Calculated properties

According to r²SCAN, MgPd$_{6}$Au$_{8}$ (R$\bar{3}$) has an E$_{f}$ of -0.14 eV atom⁻¹.
At the r²SCAN level, HfWZn$_{4}$ (F$\bar{4}$3m) shows a shear modulus of 99.6 GPa, an elastic modulus (E) of 248 GPa, a Poisson's ratio (μ) of 0.24, a mass density of 11.8 g/cc, a bulk modulus of elasticity of 161 GPa and a universal anisotropy factor A$_{U}$ of 0.00.
According to r2SCAN+rVV10, RbK4AuP2 (P63/mmc) has an effective hole mass parallel to the ab plane of 3.0 mₑ and an effective hole mass along the crystallographic c axis of 9.9 mₑ.
According to r²SCAN, W$_{2}$Fe$_{5}$AlB$_{2}$ (P4/mbm) has a net spin moment of 0.00 μB per atom.
At the HSE06 level, YbInI$_{4}$ (P2/m) shows a maximum absolute local magnetic moment on In (atomic-sphere integration) of 0.24 μ_B and a maximum absolute local magnetic moment on I (atomic-sphere integration) of 0.11 μ_B.
At the r2SCAN+U level, Mg30CrVO32 (P4/mmm) shows a Cr-site V$_{zz}$ of -10.2 ×10²¹ V/m², an EFG asymmetry parameter η at the Cr site of 0.00, a Cr quadrupolar coupling constant C$_{Q}$ (absolute value) of 37.1 MHz, a highest ν$_{NQR}$(Cr) of 18.6 MHz, a V-site V$_{zz}$ of 0.33 ×10²¹ V/m² and an EFG asymmetry parameter η at the V site of 0.00.
At the r2SCAN+U level, BaLaFeO$_{4}$ (I4mm) shows a V/N of 14.5 Å^3/atom.
At the r²SCAN level, Ni$_{2}$RhPt (P4/mmm) shows a mean Ni Bader volume of 10.2 Å³, a mean Rh Bader volume of 14.6 Å³ and a mean Pt Bader volume of 16.2 Å³.
According to r²SCAN, Hf2Ge (P-62m) has a ħω_p of 3.01 eV, a Fermi-surface rms average of v$_{F}$ of 4.48 ×10⁵ m/s, a resistivity–mean free path product (ρλ) of 24.7 ×10⁻¹⁶ Ω m², a minimum plasma frequency of 1.91 eV, an ω$_{p}$,max of 4.45 eV and an electrical resistivity times electron mean free path (ρ·λ) for transport along the best axis of 11.0 ×10⁻¹⁶ Ω m².
According to r²SCAN, PdRhTiSe4 (Cm) has an E$_{f}$ of -0.79 eV atom⁻¹.
At the r2SCAN+rVV10 level, Rb$_{3}$U$_{3}$VS$_{8}$ (R$\bar{3}$m) shows a charge-current spin polarization P$_{j}$ of 100 %.
According to r²SCAN, Rb$_{2}$SrZn$_{3}$F$_{12}$ (R$\bar{3}$m) has a DOS at E$_{F}$ of 0.23 per eV per atom.
According to r²SCAN, Sc2Pd7Au3 (Fmmm) has an average Bader charge of Sc of 1.69 e, an average Bader charge of Pd of -0.31 e and an average Bader charge of Au of -0.39 e.
According to r2SCAN+U, Rb3Na2NpF9 (P-3m1) has a net spin moment of 0.20 μB per atom.
According to r²SCAN, Y3Pd3Ga2 (Cmcm) has a reflectance at 450 nm of 38 %, a reflectance at 550 nm of 63 %, a reflectance at 633 nm of 69 % and a reflectance at 650 nm of 69 %.
According to r²SCAN, BaPd (Cmcm) has a Ba-site V$_{zz}$ of -4.39 ×10²¹ V/m², an EFG asymmetry parameter η at the Ba site of 0.11, a Ba quadrupolar coupling constant C$_{Q}$ (absolute value) of 25.0 MHz and a highest ν$_{NQR}$(Ba) of 12.5 MHz.